PET-OMAD-S (machine-learned potential) gives ordered Cs0.75Na0.25Te (Immm) (under uniaxial strain of +0.8% in the [001] direction) a cell volume per atom of 46 Å³/atom.
DFT-PBEsol gives InAgO (Cmme) a density of 7.400 g/cc, an avg. NN distance rNN of 2.154 angstrom, a cell parameter a of 6.899 angstrom, a lattice parameter b of 8.680 angstrom, a c of 3.578 angstrom and an average Ag-site bond length (2 nearest neighbors) of 2.107 angstrom.
SOGGA gives ordered MnTe0.375Se0.625 (Cm) (remark: not the ground state) a N(E) within ~0.4 eV of EF of 0.916 states/eV per atom, a spin polarisation near the Fermi level of -11.66 % and a largest on-site spin moment of 3.073 μB.
SCAN0 predicts that Al3AuO6 (P-1) (at 2 GPa) has a theoretical minimum direct band gap of 4.714 eV.
hybrid DFT (HSE06) gives tetragonal tungsten bronze K3Li2Nb5O15 (P4/mbm) (-1.5% (110) biaxial strain) a theoretical band-gap energy of 3.2 eV. In experiments on unstrained K3Li2Nb5O15 (P4bm), the band gap is 3.2 eV (298 K).
SevenNet-l3i5 (machine-learned potential) predicts that Cd2GeSiP4 (I-4) has a lowest q = 0 optical phonon frequency ν_opt (minus sign if imaginary) of 62.71 1/cm.
r2SCAN+D3(BJ) predicts that C10H12N2 (P21/c) has an effective mass of electrons of 1.44 mₑ.
vdW-DF-cx gives SnY4S7 (P-3m1) an effective mass of electrons of 0.43 mₑ.